Computed values

Within PET-OMAD-S (machine-learned potential), ZrZn2Ga (P4/mmm) is found to have a volume of 16.1 Å³/atom.